First-principles data

compound & space group & functional & shear modulus (Hill average) [GPa] & Young's modulus (Hill average) [GPa] & elastic constant C11 [GPa] & elastic constant C12 [GPa] & elastic constant C13 [GPa] & elastic constant C33 [GPa] \\
\hline
CuIr₂ & I4/mcm & MACE-MPA-0 (machine-learned potential) & 52.81 & 149.2 & 303.9 & 283.7 & 238.7 & 448.8 \\